Simulation summary

We ran DFT-PBE on tetragonal LiFeF₄ (I4₁/amd) (remark: not the ground state) and found that its largest spin moment on one atom is 3.795 μB.

When zinc-blende TaC is calculated with MACE-MPA-0 (machine-learned potential), the bulk modulus is 157 GPa. Experiment gives TaC (Fm-3m) a bulk modulus of 330 GPa.

When tetragonal ordered Hf₀.₂Zr₀.₈O₂ (I4/m) is calculated with DFT (r2SCAN) (remark: doubtful), the hole mass (harmonic mean over directions) is 0.713 m_e.

We ran PBE+D3(BJ) on moncheite (PtTe₂) and found that its lowest optical phonon at the zone centre (negative if imaginary) is 101.5 cm⁻¹.

When rhombohedral SbTe₃ (R3m) is calculated with PBE+D3, the volume is 31.8 Å³/atom.

We ran PET-OMat-S (machine-learned potential) on Ni4GeSi3 (R3) and found that its volume is 11.9 Å³/atom.

We ran PET-OMAD-S (machine-learned potential) on trigonal MoRu₃ (P3m1) (+3% [0001] uniaxial strain) and found that its volume is 14.0 Å³/atom.

When tetragonal Ni₂AsBr (P4̄m2) (+3.6% [100] uniaxial strain) is calculated with DFT-PBEsol, the energy relative to the unstrained cell is 5.290 meV/atom and the uniaxial stress, positive in tension is 2.628 GPa.

We ran DFT-PBE on rhombohedral CaZnSn₂O₆ (R3) and found that its electron effective mass is 0.25 m_e.

We ran GFN1-xTB (tight binding) on SiGe (P63/mmc) and found that its bulk modulus is 105 GPa.

When tetragonal Li₂CuS₂ (P4̄m2) (ordered P4̄m2 structure with 100% unlike-atom pairs) is calculated with DFT-PBE, the volume is 17.7 Å³/atom.

We ran DFT-PBE on monoclinic CoPt₃GeSi₃ (Pm) (uniaxially strained by +1.5% along [100], zero transverse strain) and found that its mean distance to the nearest neighbour is 2.409 Å, its shortest distance from Ge to its first shell of neighbours is 2.449 Å and its longest distance from Ge to its first shell of neighbours is 2.681 Å.

We ran DFT-PBE on rhombohedral ordered LiTa₀.₅Nb₀.₅O₃ (R3̄) (+1.6% [0001] uniaxial strain) and found that its calculated band gap is 2.92 eV.

We ran Tersoff (force field) on Ge5Si (P-3m1) (-2% biaxial strain in the (0001) plane) and found that its energy relative to the unstrained cell is 10.90 meV/atom and its mean in-plane stress, positive in tension is -4.054 GPa.

We ran PET-OMAD-S (machine-learned potential) on trigonal ordered In₀.₅Al₀.₅Bi (P3m1) and found that its volume is 34.9 Å³/atom.

When tetragonal HfSnO₄ (I4₁/a) is calculated with PBE0@PBE, the calculated smallest direct gap is 5.548 eV.